At the PET-MAD-S 1.6+D3(BJ) (machine-learned potential) level, NaHgSb (P63/mmc) shows a formation energy of -0.29 eV/atom. According to r2SCAN+D3(BJ), ZnHgTe$_2$ (No. 12) (remark: doubtful: it includes the strain energy of another functional's geometry) has a formation energy of -0.21 eV/atom. At the revTPSS level, Re$_2$Nb (No. 139) shows a formation energy of 0.02 eV/atom. According to DFT (PBEsol), Ni$_2$PI (No. 166) has a formation energy of -0.20 eV/atom. At the RPBE level, Ti$_2$CaSrO$_6$ (No. 63) (remark: doubtful: it includes the strain energy of another functional's geometry) shows a formation energy of -2.91 eV/atom. At the SevenNet-0 (machine-learned potential) level, CdSmPd (P-62m) shows a formation energy of -0.69 eV/atom. At the PBE+U level, Nb$_2$Mn$_2$Li$_2$O$_9$ (No. 15) shows a formation energy of -2.54 eV/atom. At the rev-vdW-DF2 level, GeGaSbTe$_4$ (No. 160) shows a formation energy of -0.09 eV/atom. According to revPBE, Ta$_3$HfN$_4$ (No. 166) (remark: doubtful: it includes the strain energy of another functional's geometry) has a formation energy of -0.91 eV/atom. At the MACE-MPA-0 (machine-learned potential) level, MgSnO$_2$ (No. 129) (remark: doubtful: it includes the strain energy of another functional's geometry) shows a formation energy of -1.95 eV/atom. According to DFT (PBEsol), Sc$_4$ZnMgO$_8$ (No. 216) has a formation energy of -3.19 eV/atom. At the DFT (PBEsol) level, AgCs$_3$O (No. 194) shows a formation energy of -0.61 eV/atom. According to vdW-DF-cx, SbB$_7$P$_8$ (No. 187) (remark: doubtful: it includes the strain energy of another functional's geometry) has a formation energy of 0.39 eV/atom. At the r2SCAN meta-GGA level, W$_2$Ge (No. 72) shows a formation energy of 0.34 eV/atom. According to RPBE, Ti2NP (R-3m) has a formation energy of -1.20 eV/atom. Experimentally, InP (F-43m) has a formation enthalpy of -88.7 kJ/mol (298 K). According to r2SCAN meta-GGA, zinc-blende InP (F-43m) (remark: doubtful: it includes the strain energy of another functional's geometry) has a formation energy of -0.39 eV/atom. Measurements on InSe (phase not stated) find a formation enthalpy of -120 kJ/mol. According to DFT (PBEsol), InSe (indium monoselenide) (No. 194) has a formation energy of -0.41 eV/atom. According to AM05, CaKBr$_2$I (No. 51) has a formation energy of -2.04 eV/atom. At the DFT (PBEsol) level, Sn$_2$Sb$_2$Te$_5$ (No. 2) (P-1 order with 39% unlike pairs) shows a formation energy of -0.15 eV/atom. According to DFT-LDA, MgZn2S2Se (P3m1) has a formation energy of -1.01 eV/atom. According to LAK, V$_2$Se$_5$ (No. 55) (remark: doubtful: it includes the strain energy of another functional's geometry) has a formation energy of -0.23 eV/atom. According to DFT (PBEsol), In$_6$P$_3$As$_2$Sb (No. 1) (remark: doubtful: it relaxed to a cell whose proportions differ from the given one's by over 8%) has a formation energy of -0.16 eV/atom. At the DFT (PBE) level, SrLaGaO$_4$ (strontium lanthanum gallate) (No. 107) shows a formation energy of -2.72 eV/atom. According to PET-OMat-S (machine-learned potential), Ga$_3$N$_2$P (No. 156) has a formation energy of -0.27 eV/atom.